Calculated properties

When FeReAu2Ga4 (space group #10) (2:2 superlattice) is calculated with PET-OMat-S (machine-learned potential), the isotropic shear modulus μ (Hill approximation) is 32.79 GPa, the Young's modulus E in the Hill approximation is 90.43 GPa, the ν_H is 0.379, the polycrystalline longitudinal elastic wave velocity v_l is 3.761 km s⁻¹, the aggregate shear-wave velocity V_S is 1.660 km s⁻¹ and the Θ_D (elastic) is 221.6 K.

When Mo2NiPt (space group #10) (2:2 superlattice) is calculated with EAM (force field) (remark: doubtful: it relaxed to a cell whose proportions differ from the given one's by over 8%), the isotropic shear modulus μ (Hill approximation) is 42.54 GPa, the Young's modulus E in the Hill approximation is 116.8 GPa, the ν_H is 0.373, the polycrystalline longitudinal elastic wave velocity v_l is 4.107 km s⁻¹, the aggregate shear-wave velocity V_S is 1.850 km s⁻¹ and the Θ_D (elastic) is 252.5 K.

We ran rSCAN on Co2ZrSiGe (space group #65) (1:1 superlattice) and found that its calculated E_g is 0.00 eV.

When Y6AsPTe4 (space group P2/m) (1 + 1 superlattice) is calculated with r²SCAN, the volume per atom is 27.4 Å³ per atom.

When silver indium telluride (space group #31) is calculated with r²SCAN, the crystallographic density D_x is 5.771 g/cm³, the average nearest-neighbour interatomic distance is 2.763 Å, the length of lattice vector a is 4.632 Å, the unit-cell parameter b is 9.177 Å, the cell length c is 6.469 Å and the Ag–neighbour distance averaged over the 4 closest atoms is 2.790 Å. Experiment gives AgInTe2 (chalcopyrite, I-42d) a density of 6.12 g/cm³ (X-ray).

When Mn4Fe2Pb3Ge3 (space group Pmma) (2 + 2 superlattice) is calculated with HSE, the DOS within ~0.4 eV of E_F is 0.347 states/eV per atom, the spin polarization around the Fermi energy is 1.16 % and the maximum local spin moment is 3.754 μ_B.

When Sr2La2CoRh (space group #38) (1:1 superlattice) is calculated with SevenNet-l3i5 (machine-learned potential), the highest zone-center phonon frequency of the computed cell is 116.8 1/cm.

When Pd2NiPtSi2 (space group #25) (3:3 superlattice) is calculated with r2SCAN+rVV10, the DOS within ~0.4 eV of E_F is 0.198 states/eV per atom.

When Y3TiO (space group #221) is calculated with GGA-PBEsol, the volume per atom is 20.9 Å³ per atom.

We ran GGA-PBEsol on BaCa2Zn2In2 (space group #166) and found that its volume per atom is 28.7 Å³ per atom.

We ran GGA-PBEsol on MgCd2Al (space group #63) (remark: doubtful: the k-mesh, or the interpolation on it, may be too coarse) and found that its DOS within ~0.4 eV of E_F is 0.343 states/eV per atom.

We ran TM on CrMoB (space group #125) (2:2 superlattice) and found that its DOS within ~0.4 eV of E_F is 0.754 states/eV per atom.